DFT results

According to PBE, a (100) slab of yttrium silver telluride (YAgTe2) in P-421m, #113 (10.4 Å thick) (remark: doubtful: it includes the strain energy of another functional's geometry) has a surface energy of 0.38 J/m2.

At the PBEsol level, a (100) slab of lanthanum yttrium silicide (LaYSi) in I4/mmm, #139 (6.7 Å thick) shows a surface energy of 1.08 J/m2.

At the MACE-MPA-0 (machine-learned potential) level, a (110) slab of Ta-Mn-Al compound TaMn2Al in Fm-3m, #225 (8.4 Å thick) shows a surface energy of 2.36 J/m2.

According to PET-OMat-S+D3(BJ) (machine-learned potential), a (11-20) slab of zirconium ruthenium nitride (ZrRuN2) in R-3m, #166 (6.6 Å thick) has a surface energy of 3.10 J/m2.

According to PBE, a (0001) slab of 4H-Ag (4.8 Å thick) has a surface energy of 0.74 J/m2. Experiment gives Ag (Fm-3m) a mean surface energy of 1.14 J/m² (crystal-vapor).

At the PET-OMat-S (machine-learned potential) level, a (11-20) slab of Fe2 Se1 Te1 in P-6m2, #187 (6.0 Å thick) shows a surface energy of 0.34 J/m2.

According to MACE-MPA-0 (machine-learned potential), a (110) slab of cobalt nickel cadmium germanide (CoNiCdGe) in P4mm, #99 (6.0 Å thick) has a surface energy of 0.97 J/m2.

At the r2SCAN level, a (100) slab of platinum nickel silicide (PtNiSi2) in Pmn21, #31 (5.3 Å thick) (remark: doubtful: it includes the strain energy of another functional's geometry) shows a surface energy of 1.68 J/m2.

According to PBE, a (010) slab of Ta-Nb-Ga compound TaNbGa6 in C2/m, #12 (3.8 Å thick) has a surface energy of 1.46 J/m2.

At the PBEsol level, a (0001) slab of As3 N1 Si3 in P63/m, #176 (5.7 Å thick) shows a surface energy of 0.38 J/m2.

At the r2SCAN+rVV10 level, a (001) slab of molybdenum chromium silicide (MoCrSi2) in P21, #4 (9.4 Å thick) (remark: doubtful: it includes the strain energy of another functional's geometry) shows a surface energy of 2.57 J/m2.

According to optB88-vdW, a (010) slab of Pb4 S3 Sn1 Te2 in I4mm, #107 (12.5 Å thick) (remark: doubtful: it includes the strain energy of another functional's geometry) has a surface energy of 0.29 J/m2.